First-principles data

* AlRe₃O₁₂ [R3]: r2SCANh calculated direct band gap 5.35 eV, density 4.62 g cm⁻³, energy relative to competing phases 14 meV/atom
* LuOBr [R3̄m], temperature: 300: r2SCAN+rVV10 vdW-corrected r2SCAN phonon thermal conductivity κ_ph in the direction of best heat conduction at 300 K 16.7 W m⁻¹ K⁻¹, isotopically pure average lattice thermal conductivity at 300 K (r2SCAN, BTE) 11.88 W m⁻¹ K⁻¹, Γ_4ph/Γ_total of heat-carrying phonons at 300 K (r2SCAN, BTE) 7.0 %, phonon mean-free-path at a normalised accumulated thermal conductivity of 0.5 at 300 K (Peierls–Boltzmann equation, r²SCAN) 42.1 nm, κ_lat along the a axis at 300 K from the phonon Boltzmann equation in r2SCAN 16.73 W m⁻¹ K⁻¹, component of the lattice thermal conductivity tensor along b at 300 K (DFT-r2SCAN, BTE) 16.73 W m⁻¹ K⁻¹
* Pt2GeP2S [Pca21], (010) surface: DFT-r2SCAN surface energy 1.11 J m⁻²
* monoclinic GaAlO₃, temperature: 300, grain: 20: DFT-r2SCAN lattice thermal conductivity along the most conductive direction at 300 K (BTE, r2SCAN) 36.34 W m⁻¹ K⁻¹, isotopically pure average lattice thermal conductivity at 300 K (r2SCAN, BTE) 26.94 W m⁻¹ K⁻¹, Γ_4ph/Γ_total of heat-carrying phonons at 300 K (r2SCAN, BTE) 3.1 %, phonon mean-free-path at a normalised accumulated thermal conductivity of 0.5 at 300 K (Peierls–Boltzmann equation, r²SCAN) 71.3 nm, κ_lat along the a axis at 300 K from the phonon Boltzmann equation in r2SCAN 19.80 W m⁻¹ K⁻¹, component of the lattice thermal conductivity tensor along b at 300 K (DFT-r2SCAN, BTE) 36.34 W m⁻¹ K⁻¹
* TaNbC₂ [P4/mmm]: DFT-r2SCAN degree of current spin polarization (negative when minority-spin dominated) 0.00 %, ω_p,min over all directions 7.83 eV, maximum directional plasma frequency ω_p,max 8.02 eV, resistivity × mean free path (ρλ) 7.2 10⁻¹⁶ Ω m², product of bulk resistivity and mean free path along the most favourable axis 7.1 10⁻¹⁶ Ω m², highest ρλ among the transport axes 7.2 10⁻¹⁶ Ω m²
* PdO₂ [Fd3̄m], carriers: electrons: full matrix elements in PBEsol, on HSE06's bands electron mobility calculated with full electron–phonon matrix elements 65 cm²/Vs
* MgB₂Se₄ [I4̄], bands: hse06, direction: fastest, kelvin: 300, field: 100, length: 50: ensemble Monte Carlo (on r2SCAN's valleys corrected by HSE06) Monte Carlo electron mobility along the field 78 cm²/Vs
* HfIrSn [P-62c]: DFT-r2SCAN calculated E_g 0.00 eV
* CaCo₂Si₂(001) surface [I4/mmm], spin polarization neglected: DFT-PBEsol work function Φ 2.04 eV
* TaFe2Ru9Ga2Al4 [C2/m], (110) surface: DFT-r2SCAN surface energy 2.32 J m⁻²
* TlCu₄S₃ [P4/mmm]: r2SCAN, for the best-conducting or the mean polarisation lowest plasmon energy (best-conducting or mean polarization) 0.89 eV
* HgCdTe2 [I-42d], start: r²SCAN: G₀W₀@r2SCAN minimum direct G0W0 band gap (r2SCAN starting point) 0.65 eV, difference between the direct and fundamental band gaps (G0W0 from r2SCAN) 0.00 eV
* PbBiAsS(101̄4) surface [R3m]: r2SCAN+rVV10 surface energy 0.48 J m⁻²
* LaRh₃O₆ [Cmcm]: DFT-r2SCAN κ_lat along the a axis at 300 K from the phonon Boltzmann equation in r2SCAN 27.97 W m⁻¹ K⁻¹, component of the lattice thermal conductivity tensor along b at 300 K (DFT-r2SCAN, BTE) 35.13 W m⁻¹ K⁻¹, r2SCAN BTE lattice thermal conductivity along c at 300 K 8.48 W m⁻¹ K⁻¹, phonon mean-free-path at a normalised accumulated thermal conductivity of 0.5 at 300 K (Peierls–Boltzmann equation, r²SCAN) 39.5 nm, isotopically pure average lattice thermal conductivity at 300 K (r2SCAN, BTE) 23.88 W m⁻¹ K⁻¹, Γ_4ph/Γ_total of heat-carrying phonons at 300 K (r2SCAN, BTE) 3.3 %
* olivine Fe₂GeS₄(011) surface: DFT-r2SCAN surface energy 0.47 J m⁻²
* KTaSe₃(101̄0) surface [P6₃/mmc]: r2SCAN+rVV10 surface energy 0.22 J m⁻²